crystal	space group	theory	result
KIrS2	P-3m1	optB88-vdW	elastic modulus C13 42.79 GPa; elastic modulus C33 120.0 GPa; elastic modulus C44 36.64 GPa; Poisson's ratio (Voigt–Reuss–Hill average) 0.273; isotropic aggregate VP 4.733 km/s; vt (polycrystal) 2.643 km/s
trigonal NaInSiF6	P312, trigonal	DFT-PBEsol	elastic modulus C13 17.54 GPa; elastic modulus C33 29.86 GPa; elastic modulus C44 8.73 GPa; Poisson's ratio (Voigt–Reuss–Hill average) 0.367; isotropic aggregate VP 3.409 km/s; vt (polycrystal) 1.561 km/s
tetragonal KAlF2Cl2	P4/mmm, tetragonal	DFT-PBEsol	elastic modulus C13 26.47 GPa; elastic modulus C33 88.70 GPa; elastic modulus C44 26.59 GPa; Poisson's ratio (Voigt–Reuss–Hill average) 0.243; isotropic aggregate VP 6.187 km/s; vt (polycrystal) 3.606 km/s
rhombohedral BeCd3TeS3	R3m, rhombohedral	HSE12	elastic modulus C13 41.74 GPa; elastic modulus C33 108.3 GPa; elastic modulus C44 21.59 GPa; Poisson's ratio (Voigt–Reuss–Hill average) 0.327; isotropic aggregate VP 4.345 km/s; vt (polycrystal) 2.205 km/s
rhombohedral LaAuNiZn	R3m, rhombohedral	DFT-PBEsol	elastic modulus C13 67.29 GPa; elastic modulus C33 119.5 GPa; elastic modulus C44 27.14 GPa; direction-averaged Drude plasma frequency 4.651 eV; basal-plane Drude plasma energy ħω_p 5.103 eV; Drude plasma energy ħω_p along the c axis 3.578 eV
tetragonal LiZn2GaSe4	I-42m, tetragonal	DFT-PBEsol	elastic modulus C13 42.79 GPa; elastic modulus C33 71.70 GPa; elastic modulus C44 31.82 GPa; Poisson's ratio (Voigt–Reuss–Hill average) 0.306; isotropic aggregate VP 4.123 km/s; vt (polycrystal) 2.179 km/s
SrCd2F6	P-31m	DFT (LDA)	elastic modulus C13 61.16 GPa; elastic modulus C33 57.86 GPa; elastic modulus C44 32.70 GPa; Poisson's ratio (Voigt–Reuss–Hill average) 0.369; isotropic aggregate VP 4.255 km/s; vt (polycrystal) 1.940 km/s
rhombohedral SrHgC2O6	R-3, rhombohedral	DFT-PBEsol	elastic modulus C13 62.67 GPa; elastic modulus C33 75.05 GPa; elastic modulus C44 19.53 GPa; Poisson's ratio (Voigt–Reuss–Hill average) 0.411; isotropic aggregate VP 4.351 km/s; vt (polycrystal) 1.688 km/s
rhombohedral MgHf2C	R-3m, rhombohedral	DFT-PBEsol	elastic modulus C13 35.82 GPa; elastic modulus C33 171.6 GPa; elastic modulus C44 20.99 GPa; direction-averaged Drude plasma frequency 3.422 eV; Drude plasma energy ħω_p along the c axis 2.529 eV; orientationally averaged ρλ figure of merit 18.84 10⁻¹⁶ Ω m²
tetragonal B2NP	I-42d, tetragonal	GFN1-xTB (tight binding)	elastic modulus C13 138.8 GPa; elastic modulus C33 442.6 GPa; elastic modulus C44 242.9 GPa; Poisson's ratio (Voigt–Reuss–Hill average) 0.171; empirical-model Hv 30.99 GPa; isotropic aggregate VP 12.74 km/s
rhombohedral Ag2GeCdCl6	R3, rhombohedral	DFT-PBEsol	elastic modulus C13 41.82 GPa; elastic modulus C33 53.85 GPa; elastic modulus C44 9.96 GPa; Poisson's ratio (Voigt–Reuss–Hill average) 0.411; isotropic aggregate VP 3.734 km/s; vt (polycrystal) 1.453 km/s
rhombohedral Li2ZrI6	R-3, rhombohedral	DFT (LDA)	elastic modulus C13 9.77 GPa; elastic modulus C33 33.85 GPa; elastic modulus C44 10.10 GPa; Poisson's ratio (Voigt–Reuss–Hill average) 0.244
tetragonal CaAgPO4	I-4, tetragonal	DFT-PBEsol	elastic modulus C13 56.81 GPa; elastic modulus C33 60.32 GPa; elastic modulus C44 7.36 GPa; Poisson's ratio (Voigt–Reuss–Hill average) 0.440; isotropic aggregate VP 4.502 km/s; vt (polycrystal) 1.475 km/s
tetragonal Ge5C3	I-42m, tetragonal	GFN1-xTB (tight binding)	elastic modulus C13 85.35 GPa; elastic modulus C33 196.1 GPa; elastic modulus C44 86.81 GPa; Poisson's ratio (Voigt–Reuss–Hill average) 0.252; empirical-model Hv 10.98 GPa; isotropic aggregate VP 6.332 km/s
tetragonal Co5Al4Si	P4/mmm, tetragonal	DFT-PBEsol	elastic modulus C13 162.3 GPa; elastic modulus C33 254.9 GPa; elastic modulus C44 145.8 GPa; largest single-site spin moment (m_max) 0.462 μB; Poisson's ratio (Voigt–Reuss–Hill average) 0.275; isotropic aggregate VP 7.263 km/s
tetragonal ordered RuGa0.5Al0.5	P4/mmm, tetragonal	DFT-PBEsol	elastic modulus C13 169.5 GPa; elastic modulus C33 335.8 GPa; elastic modulus C44 134.8 GPa; direction-averaged Drude plasma frequency 7.338 eV; basal-plane Drude plasma energy ħω_p 7.374 eV; Drude plasma energy ħω_p along the c axis 7.266 eV
rhombohedral BaNi3	R-3m, rhombohedral	DFT-PBEsol	elastic modulus C13 21.00 GPa; elastic modulus C33 131.2 GPa; elastic modulus C44 10.30 GPa; Poisson's ratio (Voigt–Reuss–Hill average) 0.314
hexagonal WV3S8	P-6m2, hexagonal	HSE06+D3(BJ)	elastic modulus C13 11.62 GPa; elastic modulus C33 75.68 GPa; elastic modulus C44 21.46 GPa; largest single-site spin moment (m_max) 1.020 μB; Poisson's ratio (Voigt–Reuss–Hill average) 0.221
tetragonal Mg2AuNi	P4/mmm, tetragonal	DFT-PBEsol	elastic modulus C13 95.84 GPa; elastic modulus C33 108.4 GPa; elastic modulus C44 75.17 GPa; direction-averaged Drude plasma frequency 6.975 eV; basal-plane Drude plasma energy ħω_p 6.920 eV; Drude plasma energy ħω_p along the c axis 7.084 eV
rhombohedral BaRhSi2	R-3m, rhombohedral	DFT-PBEsol	elastic modulus C13 45.97 GPa; elastic modulus C33 115.9 GPa; elastic modulus C44 43.20 GPa; direction-averaged Drude plasma frequency 4.463 eV; basal-plane Drude plasma energy ħω_p 5.016 eV; Drude plasma energy ħω_p along the c axis 3.068 eV
tetragonal CsLi2TeCl	I4mm, tetragonal	DFT-PBEsol	elastic modulus C13 8.06 GPa; elastic modulus C33 19.22 GPa; elastic modulus C44 2.91 GPa; Poisson's ratio (Voigt–Reuss–Hill average) 0.289; isotropic aggregate VP 2.515 km/s; vt (polycrystal) 1.369 km/s
rhombohedral MgSrF2	R-3m, rhombohedral	DFT (LDA)	elastic modulus C13 36.49 GPa; elastic modulus C33 111.1 GPa; elastic modulus C44 21.15 GPa; Poisson's ratio (Voigt–Reuss–Hill average) 0.341
tetragonal K5AuO2Se	P4/mmm, tetragonal	HSE03+SOC	elastic modulus C13 15.33 GPa; elastic modulus C33 65.17 GPa; elastic modulus C44 8.15 GPa; Poisson's ratio (Voigt–Reuss–Hill average) 0.295; isotropic aggregate VP 3.592 km/s; vt (polycrystal) 1.936 km/s
CaAl2As2	R-3m	DFT-r2SCAN	elastic modulus C13 33.43 GPa; elastic modulus C33 117.4 GPa; elastic modulus C44 41.65 GPa; Poisson's ratio (Voigt–Reuss–Hill average) 0.221; isotropic aggregate VP 5.952 km/s; vt (polycrystal) 3.564 km/s